[DD-RSH-CAM] Al7BN8 in Cm, No. 8, point defect Se_N, ordered alloy, substitution at a 2a site surrounded by 1 boron and 3 aluminum atoms, on average 1.83 Å away (remark: this charge state isn't settled): d_min(Se–B), q = +1 = 2.08 Å, off-center displacement of Se (charge state +1) = 0.07 Å, d_min(Se–B), q = -1 = 2.07 Å, off-center displacement of Se (charge state -1) = 0.02 Å